{"compound": "reaction SiH4* + Cl* → SiH3* + HCl* on Ru/Si-terminated CsCl-type RuSi(110)", "method": "harmonic transition-state theory on optB88-vdW//rev-vdW-DF2", "remark": "the same calculation in rev-vdW-DF2 missed its lab check on barriers; no saddle was found on the path", "log10 k_fwd (s⁻¹ per site, unit coverages) at 200 °C": 6.5, "log10 k_fwd (s⁻¹ per site, unit coverages) at 300 °C": 7.9, "log10 k_fwd (s⁻¹ per site, unit coverages) at 400 °C": 8.9, "log10 of the site-normalized backward rate constant in s⁻¹ at unit coverages, 300 °C": 13.1}